Calculated properties

Formula; Space group; Method; Enthalpy of formation [eV atom⁻¹]
ordered Mg0.25Cd0.5Zn0.25Te; I-4; DFT (r2SCAN); -0.68
Hg2 In8 S13 Se3 Sn1; Cm; r²SCAN+rVV10; -0.66
As24 Ba2 Co7; R-3; DFT (LDA); -0.41
Al2 Li1 N1 Zr3; Fd-3m; DFT (r2SCAN); -0.83
Ge12 Pd3 Zr25; I4/mcm; DFT (r2SCAN); -0.72
Ca2 O3 Sr1; Immm; DFT (r2SCAN); -3.11
NaBaB3O6; C2221; DFT-PBEsol; -2.54
Al2 Hg3 Mg8 S2 Se12; P-4m2; r²SCAN+rVV10; -1.05
Al3 La2 Ru1; P6_3/mmc; DFT (r2SCAN); -0.57
In2 Sc1 Se6 Tl3; C2/m; r²SCAN+rVV10; -0.91
ordered InAs0.6P0.4; Cmc2_1; DFT (r2SCAN); -0.38
Ca6 Cu23; Fm-3m; DFT (r2SCAN); -0.07